rutile (O2Ti), point defect Ru_Ti, charge +3, spin 1/2, about Cs symmetry, nucleus: Ru with 6 O at 1.74 to 2.13 Å, part of the defect and with the most spin; r2SCAN on HSE06 geometries (remark: not checked against measurements); e²Qq/h for ¹⁰¹Ru: 260 MHz
monoclinic ZrO2 (P21/c), Ru on Zr's site, charge +1, spin 3/2, about C1 symmetry, nucleus: Ru with 6 O at 1.87 to 2.06 Å, part of the defect and with the most spin; PBEsol on HSE06 geometries (remark: not checked against measurements); e²Qq/h for ¹⁰¹Ru: 51.0 MHz
c-In2O3, point defect Ru_In, charge +1, spin 1, on the In site with 6 O at a mean 2.18 Å, about Ci symmetry, nucleus: Ru with 6 O at 1.97 to 2.05 Å, part of the defect and with the most spin; PBEsol on HSE06 geometries (remark: not checked against measurements); e²Qq/h for ¹⁰¹Ru: 137 MHz